[r2SCAN meta-GGA] (110)-oriented Ca₆NbO₈ surface (Fm-3m), terminated by half a plane of Ca, with 2 O beneath: work function = 2.8 eV
[r2SCAN meta-GGA] (110)-oriented Y₂MgGe₂ surface (P4/mbm), Y-terminated, with Ge beneath: work function = 2.7 eV
[r2SCAN meta-GGA] (011)-oriented YRhIr surface (Imma), Rh-terminated, with Y beneath: work function = 3.2 eV
[r2SCAN meta-GGA] (10-11)-oriented K₃Mn₂O₈ surface (R-3m), K-terminated, with O beneath: work function = 4.7 eV
[r2SCAN meta-GGA] (0001)-oriented UCuGa surface (P6₃/mmc), terminated by half a plane of U, with CuGa beneath: work function = 2.9 eV
[r2SCAN meta-GGA] (0001)-oriented IrGe₄ surface (P3₁21), terminated by 2 Ge, with Ge beneath: work function = 4.8 eV
[r2SCAN meta-GGA] (0001)-oriented CuIn surface (P6/mmm), terminated by half a plane of In, with Cu₃In beneath: work function = 4.3 eV
[r2SCAN meta-GGA] (10-11)-oriented Ta₄AlGeC₂ surface (P-6m2), terminated by half a plane of C, with Al beneath: work function = 4.2 eV